Simulation summary

Task: estimate the vdW-DF-cx result for SnPtSSe$_{3}$ (P3m1, trigonal).
Answer: DOS within ~0.4 eV of E$_{F}$ 0.179 states/eV per atom

Q: What does DFT-PBEsol give for Ta$_\text{W}$ in ordered Hf$_{0.5}$Zr$_{0.5}$W$_{2}$ (F-43m, cubic) (1 of 16 replaced)?
A: The DOS within ~0.4 eV of E$_{F}$ is 0.510 states/eV per atom.

Task: estimate the r2SCAN+rVV10 result for Ni$_\text{Rh}$ in Ru$_{3}$RhAl$_{4}$ (Im-3m, cubic) (1 of 4 replaced).
Answer: DOS within ~0.4 eV of E$_{F}$ 0.610 states/eV per atom

Q: What does DFT (LDA) give for a neutral Se vacancy (site 2 of 4) in VCrP2Se8 (P1) (36-atom cell)?
A: The DOS within ~0.4 eV of E$_{F}$ is 0.361 states/eV per atom, the spin polarization near the Fermi level is 74.12 %, the net μ$_{spin}$ per cell is 14.85 μ_B and the largest on-site spin moment is 3.095 μ_B.